{"compound": "Sr2NiIrO6", "space_group": "P1", "method": "r2SCAN+U", "net moment [μB/atom]": 0.0}